Calculations on Cs2Li2ZrTe4 in C2/m with DFT (r2SCAN) yield a calculated band gap of 0.67 eV.